Computed values

compound & case & functional & remark & result \\
\hline
amorphous SiO₂ film surface with an areal OH density of 4.1/nm² & reaction O-H* + Ru(tmm)(CO)3 → O-Ru(CO)3(tmm·H)* (Ru(tmm)(CO)3 = tricarbonyl(trimethylenemethane)ruthenium) at a full inhibitor layer of trimethoxy(propyl)silane (bound by Si(nPr)(OMe)3 + H* → SiC5H13O2* + CH4O; 2.8 per nm²), less one molecule per cell,, 10 Pa gas pressure, 1.45 nm² cell & transition-state theory on optB88-vdW//r2SCAN+rVV10 & not checked against measurements; an unconfirmed saddle; one patch of a glass that a learned potential made; the slab has a lower form; with estimated vibrations & Arrhenius activation energy of the reaction from the adsorbed state at 250 °C 1.39 eV; log k (base 10, k in s⁻¹) for the surface reaction from the adsorbed state at 250 °C -1.3; log10 of the reverse rate constant in s⁻¹ at 250 °C 4.1; lg(rf / s⁻¹) per site, reverse reaction excluded, T = 250 °C -5.3 \\
bare Ru(0001) surface & reaction HfCp(NMe2)3 → C11H22HfN3* + H* (by C-H scission; HfCp(NMe2)3 = (cyclopentadienyl)tris(dimethylamido)hafnium) at a full inhibitor layer of hexanethiol (bound by HexSH → C6H13S* + ½ H2; 5.7 per nm²), less one molecule per cell,, 10 Pa gas pressure, 1.57 nm² cell & transition-state theory on optB88-vdW//r2SCAN+rVV10 & not checked against measurements; from a constrained structure, not a true saddle; with estimated vibrations & Arrhenius activation energy of the reaction from the adsorbed state at 250 °C 4.87 eV; log k (base 10, k in s⁻¹) for the surface reaction from the adsorbed state at 250 °C -38.6; base-10 logarithm of the reactive sticking coefficient, 250 °C -49.2 \\
bare W(110) & reaction HfCl4 → HfCl3* + Cl* at a full inhibitor layer of butanoic acid (bound by nPrCOOH → C4H7O* + O* + ½ H2; 4.0 per nm²), 1.48 nm² cell, gas at 10 Pa & transition-state theory on rev-vdW-DF2//r2SCAN+rVV10 & not checked against measurements; a lower path may exist; from a constrained structure, not a true saddle; the inhibitors move aside, over an unknown barrier; the top may be a constrained point on the way into the layer; with estimated vibrations & Arrhenius activation energy of the reaction from the adsorbed state at 250 °C 0.50 eV; log k (base 10, k in s⁻¹) for the surface reaction from the adsorbed state at 250 °C 8.5; log10 of the reverse rate constant in s⁻¹ at 250 °C 10.9; lg(rf / s⁻¹) per site, reverse reaction excluded, T = 250 °C 2.6 \\
amorphous Si₃N₄ with surface densities of 4.3 NH₂ and 4.3 NH per nm² & reaction N-H* + HfCp(NMe2)3 → N-Hf(C5H5)(NMe2)2* + HNMe2 (HfCp(NMe2)3 = (cyclopentadienyl)tris(dimethylamido)hafnium) at a full inhibitor layer of butanoic acid (bound by nPrCOOH + NH2* → C4H7O2* + NH3; 4.3 per nm²), 10 Pa gas pressure, 1.16 nm² cell & transition-state theory on rev-vdW-DF2//r2SCAN+rVV10 & not checked against measurements; from a constrained structure, not a true saddle; its edge-sharing tetrahedra may be unusually reactive; one patch of a glass that a learned potential made; the slab has a lower form; with estimated vibrations & Arrhenius activation energy of the reaction from the adsorbed state at 250 °C 5.78 eV; log k (base 10, k in s⁻¹) for the surface reaction from the adsorbed state at 250 °C -44.7; base-10 logarithm of the reactive sticking coefficient, 250 °C -57.4 \\